Computed values

- SnGeO4 [I41/amd]: PBEsol bulk modulus B 189 GPa
- Tl2GeTe [I-42d, no. 122]: PET-OMat-S (machine-learned potential) bulk modulus B 28 GPa